We ran DD-PBE0 on HSE06 geometries on niobium incorporated on the silicon sublattice in α-quartz SiO2 (charge 0, spin 1/2, about C2 symmetry, nucleus: O with 2 Si at 1.62 Å, 3.49 Å from the atom with the most spin, mean of 2 alike) and found that its a_iso(¹⁷O) is -1.46 MHz, its anisotropic ¹⁷O hyperfine coupling constant b (A∥ = a + 2b) is -0.35 MHz, its ¹⁷O nuclear quadrupole coupling e²Qq/h is -5.47 MHz and its spin-up minus spin-down electron count in the atom's Voronoi cell is 0.003 electrons.